First-principles data

[DFT (LDA)] In₃NTe₃ (No. 189): density of states within about 0.2 eV of the Fermi energy = 0.567 states/eV per atom
[AM05] B2 MnNi: density of states within about 0.2 eV of the Fermi energy = 0.766 states/eV per atom, mean Fermi speed = 3.437 10⁵ m/s, spin polarization near EF = -64.73 %, largest local magnetic moment (spin contribution) = 3.400 μ_B
[RPBE] MnRuO₃ (No. 161), (0001) in-plane biaxial strain of +2% (remark: doubtful): density of states within about 0.2 eV of the Fermi energy = 0.416 states/eV per atom, spin polarization near EF = 98.63 %, largest local magnetic moment (spin contribution) = 3.614 μ_B
[LDA (VWN)] MoAsI (P-6m2): density of states within about 0.2 eV of the Fermi energy = 0.934 states/eV per atom
[DFT-PBEsol] Sr2Zr2TeSe5 (Amm2) (remark: doubtful): density of states within about 0.2 eV of the Fermi energy = 0.220 states/eV per atom
[optB88-vdW] HfSiTe, sheet, +0.5% biaxial strain in its plane (remark: doubtful): density of states within about 0.2 eV of the Fermi energy = 0.294 states/eV per atom
[DFT-PBE] CuAl₂ (No. 139), lattice parameters set to RuAl₂ values: density of states within about 0.2 eV of the Fermi energy = 0.416 states/eV per atom, mean Fermi speed = 10.02 10⁵ m/s
[DFT (LDA)] hexagonal NiSe (No. 194), under 5 GPa: density of states within about 0.2 eV of the Fermi energy = 0.581 states/eV per atom, mean Fermi speed = 4.438 10⁵ m/s
[DFT-PBE] Cu4MgGa (P-6m2), at 10 GPa: density of states within about 0.2 eV of the Fermi energy = 0.220 states/eV per atom
[DFT-r2SCAN] PdNiAg₂ (No. 47), (010) in-plane biaxial strain of -0.8% (remark: doubtful): density of states within about 0.2 eV of the Fermi energy = 0.709 states/eV per atom, spin polarization near EF = -58.00 %
[DFT-PBEsol] LiAu₂ (No. 164), (0001) in-plane biaxial strain of +2.4%: density of states within about 0.2 eV of the Fermi energy = 0.253 states/eV per atom, mean Fermi speed = 11.69 10⁵ m/s, mean in-plane stress (negative in compression) = 5.893 GPa
[DFT-PBE] RbMoRuAs2 (I-4m2), +1.6% uniaxial strain along [110]: density of states within about 0.2 eV of the Fermi energy = 0.620 states/eV per atom, strain energy per atom = 0.819 meV atom⁻¹, uniaxial stress (tension positive) = 0.998 GPa
[DFT-PBEsol] Ge₃C (No. 156), uniaxial strain ε = -2.4% along [112̄0]: density of states within about 0.2 eV of the Fermi energy = 0.184 states/eV per atom, strain energy per atom = 3.820 meV atom⁻¹, uniaxial stress (tension positive) = -2.785 GPa
[DFT-PBEsol] NiAs-type MoN (No. 194), +2.25% biaxial strain parallel to (0001), zero out-of-plane strain: density of states within about 0.2 eV of the Fermi energy = 0.487 states/eV per atom, mean Fermi speed = 6.768 10⁵ m/s, strain energy per atom = 23.48 meV atom⁻¹, mean in-plane stress (negative in compression) = 17.01 GPa
[WC] HfTa₂MoC₄ (No. 160), uniaxial strain ε = -3% along [11̄00]: density of states within about 0.2 eV of the Fermi energy = 0.312 states/eV per atom
[PBE+SOC] TaMoS₄, nanosheet: density of states within about 0.2 eV of the Fermi energy = 0.446 states/eV per atom
[DFT-PBE] AuNiPdSn (No. 156) (remark: doubtful): density of states within about 0.2 eV of the Fermi energy = 0.566 states/eV per atom
[DFT-PBE] CaCuGeSe₃ (No. 174): density of states within about 0.2 eV of the Fermi energy = 0.355 states/eV per atom
[DFT-r2SCAN] 9R Li, uniaxial strain ε = -1% along [0001]: density of states within about 0.2 eV of the Fermi energy = 0.458 states/eV per atom, mean Fermi speed = 8.331 10⁵ m/s, strain energy per atom = 0.508 meV atom⁻¹, uniaxial stress (tension positive) = -0.201 GPa
[DFT-r2SCAN] CsCl-type IrAl: density of states within about 0.2 eV of the Fermi energy = 0.200 states/eV per atom, isotropic shear modulus μ (Hill approximation) = 111.4 GPa, Young's modulus (Voigt–Reuss–Hill average) = 291.7 GPa, elastic stiffness coefficient c11 = 356.4 GPa, elastic stiffness coefficient c12 = 202.9 GPa, elastic stiffness coefficient c44 = 143.1 GPa
[DFT-PBEsol] Co4HfZrSi4 (C2/m): density of states within about 0.2 eV of the Fermi energy = 0.523 states/eV per atom
[rev-vdW-DF2] 1T-CrSe₂, +1.5% biaxial strain parallel to (0001), zero out-of-plane strain: density of states within about 0.2 eV of the Fermi energy = 0.596 states/eV per atom, mean Fermi speed = 3.683 10⁵ m/s, spin polarization near EF = 68.50 %, largest local magnetic moment (spin contribution) = 2.519 μ_B, strain energy per atom = 3.752 meV atom⁻¹, mean in-plane stress (negative in compression) = 2.064 GPa
[DFT (LDA)] Cd₂AsI (No. 187): density of states within about 0.2 eV of the Fermi energy = 0.252 states/eV per atom, mean Fermi speed = 4.894 10⁵ m/s
[PBE+D3(BJ)] VPtS₄ (No. 10), under 0.5 GPa: density of states within about 0.2 eV of the Fermi energy = 0.424 states/eV per atom, spin polarization near EF = 74.59 %, largest local magnetic moment (spin contribution) = 1.139 μ_B
[DFT (LDA)] ordered LiIn₀.₅Ga₀.₅ (No. 194), under 2 GPa: density of states within about 0.2 eV of the Fermi energy = 0.097 states/eV per atom
[DFT-PBE] α-Ta2C (P-3m1), +1% biaxial strain in the (0001) plane: density of states within about 0.2 eV of the Fermi energy = 0.244 states/eV per atom, mean Fermi speed = 4.397 10⁵ m/s, strain energy per atom = 4.635 meV atom⁻¹, mean in-plane stress (negative in compression) = 5.341 GPa
[DFT-PBEsol] HfSi₂ (No. 225): density of states within about 0.2 eV of the Fermi energy = 0.732 states/eV per atom, mean Fermi speed = 4.486 10⁵ m/s, E − E(Cmcm) = 867.2 meV atom⁻¹
[DFT-r2SCAN] CoPtAl5 (Cm), on the lattice of CoNiAl5: density of states within about 0.2 eV of the Fermi energy = 0.335 states/eV per atom
[vdW-DF-cx] WN (No. 194): density of states within about 0.2 eV of the Fermi energy = 0.662 states/eV per atom, mean Fermi speed = 4.408 10⁵ m/s, energy difference ΔE with respect to the wurtzite phase = 150.4 meV atom⁻¹
[DFT-PBE] SrSnNbTiO6 (F-43m), +1.5% biaxial strain in the (001) plane: density of states within about 0.2 eV of the Fermi energy = 0.279 states/eV per atom, strain energy per atom = 5.569 meV atom⁻¹, mean in-plane stress (negative in compression) = 4.739 GPa
[PW91] LaNiInGa (No. 65): density of states within about 0.2 eV of the Fermi energy = 0.748 states/eV per atom
[DFT-PBE] Nb2W2Mo (C2/m), -1% biaxial strain in the (001) plane: density of states within about 0.2 eV of the Fermi energy = 0.510 states/eV per atom